Crystal; Space group; Case; Method; Remark; Result
amorphous In-Ga-Zn-O (In:Ga:Zn = 1:1:4); -; In atom (bonded to 6 O at 2.11 to 2.59 Å), sample 2, generated by quenching, no defect introduced; r2SCAN with semicore states; "such values missed their lab check, which had only other elements; a learned potential made the glass"; C_Q (e²qQ/h) of ¹¹⁵In 259 MHz
monoclinic HfO2; P21/c; Na on Hf's site, net spin 1 μB at charge 0 and 0 μB at charge -1, in a metastable form at charge -1; r²SCAN; "one vibration describes it poorly; the host also self-traps holes; from an extrapolated curve; such barriers missed their lab check, and real ones can be far lower"; "Eb,p (classical, CC diagram, q = -1 before capture) 0.03 eV; activation barrier for capture of a hole at charge -1, Marcus model 0.06 eV"